Relaxed structures from a DFT study of these cases:
- C on N's site with added H near the interface of SiO2 on the polar faces of GaN
- C on N's site near the interface of SiO2 on the polar faces of GaN

They can include metastable forms and reference structures, such as a clean host or a free molecule. Learned potentials proposed many of the starting structures, and made any amorphous part.

A periodic cell (CGa79H6N74O73Si33, charge +3), relaxed in r2SCAN:
266
Lattice="11.4786 0 0 -0.4415 11.4701 0 0.483 -0.349 25.1699" pbc="T T T"
N 2.296 8.842 0.435
N 8.455 7.194 0.5
N 4.59 11.106 0.589
N 9.38 4.173 0.698
N 6.24 4.876 0.743
N 3.213 5.732 0.711
N 0.111 6.476 0.713
N 5.407 8.01 0.67
N 1.882 0.453 0.847
N 1.005 3.466 0.849
N 10.704 9.554 0.826
N 7.721 10.35 0.843
N 10.313 1.183 0.902
N 7.199 1.913 0.875
N 4.089 2.715 0.951
Ga 8.011 5.425 1.22
Ga 1.872 7.061 1.238
Ga 10.245 7.727 1.225
Ga 4.067 9.344 1.182
Ga 3.713 0.87 1.314
Ga 11.117 4.736 1.337
Ga 4.988 6.205 1.332
Ga 7.196 8.545 1.286
Ga 1.023 10.083 1.296
Ga 6.752 0.103 1.351
Ga 8.973 2.421 1.408
Ga 2.756 3.997 1.417
Ga 0.561 1.697 1.479
Ga 5.868 3.161 1.465
Ga 9.454 10.886 1.473
N 8.06 5.491 3.236
N 10.243 7.771 3.246
N 4.087 9.312 3.215
N 6.745 0.113 3.333
N 3.67 0.876 3.325
N 11.143 4.72 3.321
N 4.977 6.259 3.298
N 1.892 7.04 3.256
N 7.189 8.538 3.265
N 1.016 10.06 3.279
N 0.582 1.674 3.418
N 8.944 2.431 3.386
N 5.852 3.153 3.392
N 2.764 3.974 3.374
N 9.42 10.843 3.413
Ga 1.905 0.365 3.938
Ga 9.371 4.233 3.917
Ga 6.304 4.959 3.851
Ga 3.21 5.768 3.908
Ga 0.112 6.521 3.875
Ga 8.495 7.259 3.891
Ga 5.417 8.057 3.869
Ga 2.346 8.814 3.907
Ga 10.739 9.536 3.925
Ga 7.636 10.321 3.934
Ga 4.541 11.071 3.933
Ga 10.287 1.167 3.994
Ga 7.182 1.887 3.971
Ga 4.075 2.659 3.962
Ga 0.994 3.468 3.969
N 6.284 4.93 5.793
N 1.887 0.366 5.916
N 7.165 1.913 5.939
N 0.995 3.463 5.927
N 9.364 4.243 5.916
N 3.249 5.756 5.926
N 0.124 6.521 5.885
N 8.486 7.281 5.903
N 5.45 8.048 5.897
N 2.355 8.818 5.9
N 10.743 9.549 5.903
N 7.643 10.35 5.909
N 4.548 11.069 5.929
N 10.288 1.171 5.967
N 4.064 2.667 5.95
Ga 5.052 6.238 6.369
Ga 6.751 0.13 6.55
Ga 3.644 0.86 6.53
Ga 0.598 1.665 6.534
Ga 8.93 2.441 6.492
Ga 5.839 3.196 6.492
Ga 2.753 3.973 6.511
Ga 11.146 4.734 6.485
Ga 7.998 5.468 6.456
Ga 1.905 7.037 6.47
Ga 10.259 7.789 6.516
Ga 9.423 10.827 6.52
Ga 7.204 8.601 6.555
Ga 4.117 9.291 6.556
Ga 1.013 10.068 6.56
C 7.331 6.098 8.297
N 5.992 6.333 8.387
N 1.916 7.048 8.427
N 6.752 0.177 8.53
N 3.633 0.847 8.507
N 0.623 1.665 8.518
N 8.893 2.452 8.452
N 5.795 3.2 8.493
N 2.723 3.976 8.492
N 11.154 4.725 8.466
N 10.237 7.811 8.495
N 7.245 8.753 8.542
N 9.471 10.839 8.489
N 4.159 9.249 8.559
N 1.03 10.067 8.562
Ga 10.301 1.157 9.017
Ga 0.101 6.555 9.011
Ga 4.004 2.632 9.086
Ga 4.556 11.105 9.136
Ga 1.901 0.367 9.241
Ga 7.146 1.94 9.164
Ga 0.979 3.412 9.21
Ga 9.583 4.013 9.203
Ga 2.357 8.797 9.167
Ga 10.758 9.559 9.22
Ga 7.715 10.465 9.194
Ga 2.881 5.685 9.265
Ga 8.493 7.446 9.263
Ga 5.594 8.149 9.28
Ga 5.954 4.703 9.547
N 10.236 1.227 10.894
N 0.248 6.546 10.875
N 4.009 2.757 10.972
N 9.352 4.244 11.045
N 7.116 1.982 11.112
N 3.289 5.777 11.074
N 2.389 8.804 11.117
N 7.761 10.411 11.143
N 4.543 11.155 11.122
N 0.911 3.449 11.234
N 8.52 7.316 11.213
N 1.927 0.417 11.297
N 5.512 8.073 11.264
N 10.794 9.508 11.264
N 6.19 4.932 11.382
Ga 4.133 9.361 11.547
Ga 6.805 0.168 11.74
Ga 8.912 2.421 11.702
Ga 11.135 4.882 11.652
Ga 10.371 7.625 11.723
Ga 9.551 10.941 11.717
Ga 3.742 1.03 11.781
Ga 0.43 1.574 11.764
Ga 2.744 3.983 11.828
Ga 8.035 5.506 11.783
Ga 1.911 7.034 11.81
Ga 5.712 3.057 11.904
Ga 7.297 8.674 11.95
Ga 1.096 10.051 11.948
Ga 4.925 6.33 12.047
O 10.616 6.07 13.058
O 10.978 0.386 13.191
O 4.842 2.011 13.257
H 2.81 4.063 13.342
H 1.766 6.795 13.306
O 6.635 -0.156 13.469
O 8.94 2.022 13.45
O 8.192 5.278 13.543
O 7.398 8.953 13.728
O 1.465 9.76 13.673
O 4.803 6.39 13.831
Si 9.83 0.962 14.288
Si 9.594 5.588 14.272
Si 7.07 10.379 14.452
O 8.512 11.138 14.725
Si 4.936 2.429 14.879
O 6.045 3.636 14.858
O 10.15 4.253 14.944
O 3.147 8.086 14.885
Si 2.384 9.512 14.973
O 3.557 10.649 14.953
Si 3.916 6.693 15.172
O 3.479 2.928 15.335
O 2.813 5.495 15.329
O 9.604 6.853 15.263
O 10.589 1.704 15.489
O 0.973 3.535 15.693
O 6.1 10.265 15.746
O 5.42 1.206 15.786
Si 10.891 3.234 15.966
Si 2.481 4.042 15.973
O 7.363 5.858 15.992
Si 4.719 11.083 16.019
Si 6.767 4.335 16.16
O 1.535 9.593 16.319
Si 8.501 6.964 16.445
O 4.769 6.822 16.566
O 7.895 3.316 16.692
O 8.181 8.541 16.655
O 10.499 9.872 16.849
O 5.596 4.469 17.272
O 10.331 3.389 17.482
O 2.629 4.121 17.546
Si 0.485 9.599 17.529
Si 9.026 9.659 17.501
O 4.186 10.799 17.506
O 8.117 10.986 17.671
Si 5.257 5.949 17.878
O 9.106 6.466 17.855
Si 8.796 3.217 18.055
O 0.525 8.162 18.291
O 0.89 10.796 18.557
O 6.6 6.446 18.673
O 8.557 1.827 18.813
O 4.06 5.824 18.942
Si 4.863 -0.174 19.04
Si 8.001 0.321 18.985
Si 2.74 4.873 18.959
O 9.384 9.205 19.019
O 6.409 0.273 19.114
O 8.324 4.371 19.093
Si 8.128 5.981 19.064
O 1.448 5.806 19.217
O 3.981 1.164 19.301
Si 0.986 7.31 19.597
O 2.897 3.663 19.99
O 4.029 10.047 20.017
Si 1.181 -0.132 20.088
O 2.261 8.057 20.246
O 1.627 1.41 20.3
Si 3.108 2.101 20.309
O 8.135 11.087 20.333
Si 9.419 10.113 20.374
O 8.593 6.633 20.454
O 10.686 11.103 20.523
O 11.225 7.16 20.65
Si 2.866 9.384 20.943
O 1.685 10.48 21.077
Si 9.764 7.377 21.292
O 9.447 8.956 21.491
O 3.935 2.192 21.696
O 5.369 0.042 22.295
O 3.246 8.939 22.473
Si 4.834 1.463 22.797
O 9.67 6.744 22.814
O 5.734 8.944 23.382
O 4.917 4.457 23.501
O 11.067 4.562 23.541
O 1.116 7.63 23.505
O 6.042 2.222 23.586
O 9.758 2.202 23.626
O 8.367 4.414 23.644
O 2.318 5.018 23.562
O 6.969 6.539 23.641
O 1.126 1.189 23.737
Ga 5.609 10.685 23.728
O 7.793 -0.26 23.805
O 4.267 6.899 23.794
O 8.306 8.614 23.844
Si 2.279 8.69 23.762
O 9.923 10.627 23.835
Ga 6.603 3.991 23.932
Ga 0.755 5.883 23.895
Si 8.526 7.026 23.918
O 1.608 10.176 23.889
O 3.717 0.976 23.951
Si 9.792 3.746 24.032
Ga 10.859 0.875 24.075
Si 3.77 5.37 24.07
Si 5.733 7.543 24.057
Si 2.309 0.257 24.245
Si 8.45 10.151 24.231
H 7.665 1.524 25.017
H 1.5 3.063 24.994
H 11.133 9.328 24.978
H 4.637 2.393 25.103

A periodic cell (CGa79H6N74O73Si33, charge +4, net moment 1 μB), relaxed in r2SCAN:
266
Lattice="11.4786 0 0 -0.4415 11.4701 0 0.483 -0.349 25.1699" pbc="T T T"
N 2.314 8.844 0.414
N 8.486 7.217 0.514
N 4.602 11.122 0.581
N 9.407 4.192 0.703
N 3.25 5.733 0.719
N 0.143 6.474 0.704
N 5.42 8.03 0.662
N 1.887 0.451 0.839
N 6.29 4.951 0.771
N 10.716 9.562 0.829
N 7.73 10.368 0.84
N 10.319 1.188 0.897
N 7.214 1.943 0.853
N 4.11 2.724 0.899
N 1.027 3.465 0.853
Ga 1.895 7.066 1.244
Ga 10.287 7.736 1.237
Ga 4.074 9.363 1.192
Ga 3.717 0.884 1.312
Ga 8.076 5.457 1.285
Ga 7.214 8.569 1.301
Ga 1.036 10.081 1.309
Ga 6.767 0.131 1.354
Ga 8.992 2.437 1.42
Ga 5.885 3.196 1.426
Ga 2.776 3.993 1.43
Ga 11.15 4.741 1.358
Ga 5 6.248 1.383
Ga 0.568 1.7 1.485
Ga 9.466 10.893 1.482
N 10.272 7.781 3.241
N 4.102 9.326 3.207
N 6.758 0.134 3.325
N 3.685 0.894 3.309
N 11.165 4.729 3.33
N 8.087 5.509 3.261
N 4.994 6.277 3.318
N 1.914 7.048 3.252
N 7.204 8.554 3.263
N 1.036 10.068 3.279
N 0.595 1.682 3.416
N 8.961 2.448 3.387
N 5.868 3.178 3.357
N 2.785 3.982 3.372
N 9.435 10.854 3.414
Ga 1.922 0.377 3.945
Ga 9.396 4.242 3.943
Ga 6.323 4.971 3.87
Ga 3.224 5.775 3.929
Ga 0.134 6.53 3.89
Ga 8.522 7.288 3.9
Ga 5.434 8.08 3.889
Ga 2.363 8.821 3.917
Ga 10.757 9.549 3.933
Ga 7.649 10.34 3.942
Ga 4.554 11.089 3.934
Ga 10.301 1.177 4.006
Ga 7.193 1.91 3.972
Ga 4.1 2.672 3.967
Ga 1.014 3.472 3.982
N 6.301 4.946 5.807
N 1.902 0.376 5.915
N 7.175 1.927 5.933
N 4.084 2.679 5.946
N 1.01 3.47 5.932
N 9.373 4.261 5.935
N 3.265 5.764 5.931
N 0.141 6.526 5.889
N 8.51 7.308 5.884
N 5.463 8.064 5.892
N 2.369 8.823 5.899
N 10.759 9.56 5.903
N 7.654 10.361 5.908
N 4.559 11.082 5.92
N 10.298 1.184 5.97
Ga 8.018 5.518 6.439
Ga 5.063 6.259 6.389
Ga 3.657 0.873 6.538
Ga 0.611 1.672 6.548
Ga 8.938 2.452 6.508
Ga 5.855 3.207 6.517
Ga 2.768 3.978 6.528
Ga 11.162 4.739 6.505
Ga 1.92 7.043 6.486
Ga 10.279 7.8 6.519
Ga 9.435 10.836 6.526
Ga 6.761 0.141 6.552
Ga 7.219 8.608 6.554
Ga 4.128 9.305 6.559
Ga 1.028 10.077 6.568
C 7.281 6.066 8.323
N 5.935 6.317 8.386
N 1.926 7.042 8.435
N 6.76 0.168 8.526
N 3.641 0.852 8.507
N 0.629 1.663 8.523
N 8.901 2.45 8.46
N 5.809 3.194 8.503
N 2.731 3.976 8.499
N 11.158 4.72 8.477
N 10.24 7.798 8.492
N 7.251 8.73 8.535
N 9.476 10.833 8.489
N 4.162 9.255 8.552
N 1.036 10.064 8.563
Ga 10.307 1.153 9.027
Ga 0.112 6.547 9.025
Ga 4.017 2.637 9.1
Ga 4.56 11.108 9.142
Ga 7.153 1.932 9.173
Ga 0.988 3.409 9.226
Ga 9.585 4.009 9.226
Ga 2.363 8.794 9.173
Ga 10.763 9.554 9.226
Ga 7.721 10.454 9.193
Ga 1.909 0.366 9.25
Ga 2.896 5.681 9.284
Ga 8.503 7.447 9.268
Ga 5.585 8.151 9.275
Ga 5.997 4.707 9.557
N 10.239 1.216 10.901
N 0.252 6.536 10.885
N 4.011 2.749 10.982
N 7.119 1.971 11.117
N 9.36 4.23 11.069
N 3.282 5.769 11.095
N 2.395 8.795 11.117
N 7.763 10.397 11.138
N 4.545 11.148 11.119
N 0.914 3.44 11.246
N 8.523 7.297 11.202
N 1.93 0.409 11.301
N 5.512 8.061 11.251
N 10.794 9.496 11.26
N 6.195 4.92 11.4
Ga 4.138 9.354 11.551
Ga 6.808 0.157 11.741
Ga 8.914 2.408 11.715
Ga 11.14 4.874 11.671
Ga 10.373 7.613 11.732
Ga 9.551 10.929 11.722
Ga 3.745 1.022 11.792
Ga 0.431 1.563 11.774
Ga 2.747 3.973 11.843
Ga 8.035 5.489 11.797
Ga 1.913 7.028 11.826
Ga 5.714 3.048 11.912
Ga 7.296 8.658 11.941
Ga 1.096 10.04 11.942
Ga 4.927 6.317 12.051
O 10.612 6.074 13.068
O 10.968 0.366 13.198
O 4.841 1.994 13.263
H 1.756 6.801 13.321
H 2.816 4.039 13.357
O 8.92 1.991 13.458
O 6.18 11.271 13.461
O 8.186 5.29 13.559
O 7.41 8.926 13.719
O 1.448 9.726 13.663
O 4.806 6.407 13.833
Si 9.817 0.938 14.297
Si 9.593 5.583 14.283
Si 7.063 10.346 14.447
O 8.497 11.115 14.734
Si 4.931 2.407 14.886
O 6.036 3.616 14.87
O 10.148 4.233 14.928
O 3.13 8.071 14.914
O 3.535 10.633 14.94
Si 2.362 9.494 14.967
Si 3.915 6.683 15.176
O 2.821 5.475 15.316
O 9.607 6.831 15.295
O 3.477 2.904 15.356
O 10.578 1.685 15.493
O 0.969 3.514 15.677
O 6.079 10.222 15.731
O 5.417 1.176 15.784
Si 10.887 3.217 15.957
Si 2.473 4.029 15.963
O 7.359 5.83 16.014
Si 4.707 11.053 15.998
Si 6.758 4.309 16.174
O 1.493 9.595 16.299
Si 8.49 6.941 16.461
O 4.769 6.803 16.571
O 7.886 3.289 16.7
O 8.138 8.514 16.655
O 10.444 9.854 16.835
O 5.588 4.447 17.289
O 10.33 3.383 17.475
O 2.594 4.137 17.539
Si 0.433 9.574 17.496
Si 8.973 9.642 17.492
O 4.174 10.763 17.49
O 8.056 10.964 17.667
Si 5.254 5.933 17.884
O 9.095 6.466 17.881
Si 8.8 3.2 18.053
O 0.487 8.134 18.252
O 0.835 10.749 18.546
O 6.59 6.42 18.698
O 8.57 1.807 18.813
Si 2.718 4.893 18.945
O 4.049 5.823 18.946
Si 4.824 -0.146 18.998
Si 7.957 0.324 18.971
O 9.334 9.189 19.012
O 6.359 0.335 19.097
O 8.326 4.35 19.099
Si 8.121 5.958 19.079
O 3.905 1.18 19.214
O 1.44 5.83 19.238
Si 0.96 7.333 19.579
Si 1.101 -0.137 20.049
O 2.857 3.673 19.976
O 4 10.121 20.044
O 1.496 1.429 20.155
Si 2.98 2.091 20.191
O 2.214 8.123 20.231
O 8.063 11.069 20.323
Si 9.349 10.1 20.362
O 8.584 6.589 20.488
O 10.622 11.079 20.521
O 11.207 7.199 20.641
Si 2.818 9.442 20.933
O 1.652 10.56 21.076
Si 9.747 7.385 21.285
O 9.372 8.95 21.489
O 3.71 2.061 21.64
O 5.505 0.099 22.274
O 3.219 9.006 22.474
Si 4.668 1.391 22.685
O 9.715 6.785 22.832
O 5.875 2.287 23.378
O 5.694 8.942 23.36
O 11.141 4.519 23.531
O 1.169 7.572 23.469
O 4.984 4.335 23.576
O 8.478 4.49 23.603
O 2.377 4.94 23.572
O 1.112 1.187 23.734
O 9.74 2.208 23.651
O 6.996 6.507 23.666
O 4.355 6.8 23.733
O 7.783 -0.254 23.808
Si 2.256 8.695 23.753
O 9.911 10.619 23.821
Ga 5.602 10.681 23.764
O 3.699 0.834 23.895
Ga 0.816 5.842 23.896
Si 8.588 7.047 23.943
O 8.24 8.61 23.855
O 1.503 10.138 23.901
Si 9.852 3.75 24.046
Ga 6.733 4.467 23.988
Ga 10.843 0.87 24.074
Si 3.809 5.311 24.099
Si 5.744 7.559 24.065
Si 2.253 0.212 24.246
Si 8.442 10.155 24.233
H 7.734 1.549 24.997
H 1.515 3.069 24.997
H 11.15 9.342 24.982
H 4.637 2.412 25.052

A periodic cell (CGa79H6N74O73Si33, charge +4, net moment 1 μB), relaxed in r2SCAN:
266
Lattice="11.4786 0 0 -0.4415 11.4701 0 0.483 -0.349 25.1699" pbc="T T T"
N 2.342 8.855 0.4
N 8.517 7.231 0.513
N 4.625 11.139 0.581
N 9.434 4.21 0.702
N 3.282 5.744 0.72
N 0.175 6.488 0.701
N 5.445 8.04 0.666
N 1.915 0.471 0.827
N 1.056 3.479 0.843
N 6.323 4.972 0.776
N 10.745 9.581 0.819
N 7.75 10.382 0.836
N 10.34 1.201 0.889
N 7.231 1.966 0.863
N 4.153 2.744 0.904
Ga 10.318 7.753 1.239
Ga 4.099 9.376 1.199
Ga 3.745 0.908 1.317
Ga 8.103 5.475 1.306
Ga 1.927 7.078 1.251
Ga 7.238 8.579 1.312
Ga 1.066 10.098 1.303
Ga 6.791 0.151 1.361
Ga 9.015 2.454 1.419
Ga 2.805 4.004 1.433
Ga 11.181 4.755 1.36
Ga 5.031 6.258 1.405
Ga 0.59 1.716 1.48
Ga 5.918 3.232 1.466
Ga 9.488 10.906 1.481
N 1.943 7.065 3.243
N 10.303 7.796 3.233
N 4.127 9.341 3.205
N 6.784 0.153 3.324
N 3.713 0.921 3.303
N 11.197 4.745 3.32
N 8.113 5.523 3.274
N 5.026 6.283 3.334
N 7.224 8.562 3.266
N 1.064 10.089 3.27
N 0.616 1.697 3.406
N 8.989 2.459 3.377
N 5.907 3.227 3.398
N 2.811 3.997 3.365
N 9.453 10.866 3.408
Ga 1.949 0.4 3.94
Ga 9.43 4.254 3.944
Ga 3.251 5.79 3.948
Ga 0.166 6.544 3.894
Ga 8.556 7.302 3.912
Ga 5.452 8.082 3.916
Ga 2.386 8.835 3.917
Ga 10.783 9.565 3.926
Ga 7.668 10.346 3.947
Ga 4.576 11.108 3.931
Ga 10.325 1.189 4.008
Ga 7.222 1.931 3.985
Ga 4.13 2.702 3.982
Ga 1.043 3.487 3.984
Ga 6.364 5.02 3.965
N 1.928 0.406 5.904
N 7.203 1.943 5.932
N 4.121 2.715 5.943
N 1.036 3.477 5.925
N 9.424 4.252 5.9
N 6.356 5.023 5.936
N 3.265 5.78 5.907
N 0.165 6.54 5.885
N 8.549 7.317 5.876
N 5.46 8.067 5.893
N 2.381 8.844 5.895
N 10.78 9.583 5.889
N 7.664 10.349 5.91
N 4.576 11.114 5.904
N 10.319 1.183 5.964
Ga 6.783 0.154 6.544
Ga 3.683 0.914 6.535
Ga 8.967 2.464 6.522
Ga 2.786 4.004 6.54
Ga 11.191 4.745 6.517
Ga 8.133 5.546 6.541
Ga 1.94 7.056 6.501
Ga 10.309 7.82 6.512
Ga 7.219 8.576 6.544
Ga 4.149 9.337 6.541
Ga 1.044 10.11 6.545
Ga 9.441 10.84 6.525
Ga 0.626 1.688 6.554
Ga 5.894 3.238 6.561
Ga 5.026 6.29 6.563
N 6.785 0.156 8.509
N 3.658 0.909 8.497
N 0.629 1.683 8.525
N 8.941 2.438 8.46
N 5.851 3.233 8.517
N 2.735 4.013 8.497
N 11.165 4.721 8.48
N 5.01 6.28 8.544
N 1.945 7.059 8.467
N 10.288 7.823 8.481
N 7.208 8.593 8.519
N 4.162 9.334 8.527
N 1.032 10.117 8.54
N 9.456 10.82 8.486
C 8.016 5.509 8.575
Ga 10.302 1.169 9.019
Ga 0.149 6.528 8.976
Ga 7.176 1.956 9.136
Ga 4.064 2.722 9.064
Ga 9.419 4.167 9.137
Ga 3.25 5.754 9.133
Ga 2.375 8.853 9.068
Ga 4.571 11.152 9.104
Ga 1.929 0.413 9.219
Ga 1.002 3.46 9.197
Ga 8.533 7.358 9.183
Ga 5.482 8.042 9.189
Ga 10.77 9.566 9.197
Ga 7.695 10.376 9.161
Ga 6.252 4.973 9.318
N 10.247 1.195 10.899
N 3.989 2.772 10.949
N 0.215 6.536 10.887
N 7.128 1.968 11.089
N 9.374 4.211 11.079
N 3.24 5.769 11.124
N 2.407 8.856 11.069
N 7.753 10.377 11.11
N 4.548 11.176 11.082
N 0.911 3.442 11.231
N 8.527 7.274 11.159
N 5.498 8.062 11.214
N 10.797 9.49 11.241
N 1.937 0.41 11.313
N 6.183 4.969 11.343
Ga 1.936 7.063 11.359
Ga 4.183 9.383 11.486
Ga 6.81 0.169 11.714
Ga 3.761 1.054 11.736
Ga 0.436 1.578 11.726
Ga 8.922 2.409 11.682
Ga 11.114 4.84 11.651
Ga 10.338 7.62 11.708
Ga 9.539 10.916 11.687
Ga 5.716 3.113 11.759
Ga 2.726 3.977 11.812
Ga 8.017 5.457 11.773
Ga 7.283 8.628 11.871
Ga 1.077 10.054 11.899
Ga 4.917 6.328 11.982
O 10.682 6.071 13.096
O 10.953 0.298 13.199
O 4.873 1.994 13.196
H 2.801 3.971 13.332
O 8.891 1.926 13.425
O 6.14 11.155 13.412
O 8.21 5.321 13.553
O 1.46 9.475 13.599
O 7.44 8.851 13.667
O 4.516 6.749 13.767
Si 9.788 0.879 14.263
Si 9.623 5.568 14.268
Si 7.062 10.261 14.388
O 8.459 11.065 14.722
Si 4.934 2.336 14.811
O 5.993 3.585 14.896
O 10.156 4.205 14.925
O 3.583 10.366 14.901
Si 2.223 9.525 14.985
Si 3.873 6.553 15.212
O 3.47 2.769 15.345
O 2.826 5.329 15.28
O 9.618 6.783 15.331
O 2.688 7.864 15.398
O 10.522 1.627 15.484
O 5.39 1.057 15.668
O 0.952 3.402 15.689
O 6.087 10.11 15.69
Si 10.85 3.151 15.941
Si 2.463 3.876 15.953
O 7.337 5.77 16.035
Si 4.731 10.946 15.952
H 2.103 7.611 16.138
Si 6.747 4.244 16.191
O 1.351 9.825 16.265
Si 8.478 6.88 16.47
O 4.743 6.711 16.568
O 7.87 3.216 16.701
O 8.087 8.442 16.676
O 10.336 9.86 16.805
O 5.585 4.378 17.322
O 4.157 10.725 17.441
O 10.311 3.326 17.468
O 2.609 4.077 17.517
Si 0.311 9.649 17.496
Si 8.877 9.613 17.489
O 7.923 10.903 17.667
Si 5.248 5.853 17.916
O 9.081 6.418 17.896
Si 8.787 3.139 18.054
O 0.533 8.152 18.123
O 0.688 10.78 18.578
O 6.572 6.367 18.719
O 8.553 1.747 18.812
Si 2.671 4.855 18.919
O 4.016 5.772 18.943
Si 4.748 -0.14 18.951
Si 7.872 0.293 18.971
O 9.325 9.206 19.001
O 6.273 0.371 19.082
O 3.791 1.168 19.12
O 8.308 4.293 19.094
O 1.405 5.84 19.112
Si 8.111 5.901 19.093
Si 0.934 7.341 19.497
O 2.749 3.653 19.97
O 3.917 10.139 20
Si 1.011 -0.143 20.107
O 1.455 1.404 20.23
Si 2.936 2.069 20.179
O 2.195 8.105 20.156
O 7.962 11.016 20.315
Si 9.281 10.094 20.371
O 8.575 6.54 20.493
O 11.168 7.231 20.538
O 10.526 11.105 20.572
Si 2.772 9.418 20.908
O 1.562 10.486 21.067
Si 9.733 7.37 21.267
O 9.323 8.924 21.468
O 3.776 2.046 21.558
O 5.496 0.074 22.279
O 3.212 8.967 22.421
Si 4.692 1.395 22.662
O 9.736 6.793 22.815
O 5.907 2.296 23.329
O 5.7 8.952 23.366
O 11.167 4.54 23.523
O 1.18 7.585 23.461
O 9.764 2.23 23.645
O 5.018 4.336 23.582
O 8.508 4.513 23.598
O 2.411 4.952 23.566
O 1.122 1.186 23.713
O 7.022 6.522 23.665
O 4.386 6.803 23.727
Si 2.282 8.697 23.745
O 7.804 -0.246 23.795
O 9.927 10.63 23.806
Ga 5.623 10.691 23.779
O 3.7 0.906 23.873
Ga 0.85 5.851 23.911
Si 8.617 7.055 23.945
O 8.267 8.618 23.85
O 1.568 10.16 23.877
Si 9.879 3.771 24.049
Ga 6.765 4.496 24.003
Ga 10.855 0.882 24.074
Si 3.843 5.316 24.106
Si 5.767 7.57 24.075
Si 2.278 0.237 24.24
Si 8.461 10.165 24.233
H 7.735 1.586 25.007
H 1.545 3.085 24.988
H 11.173 9.358 24.972
H 4.695 2.436 25.058
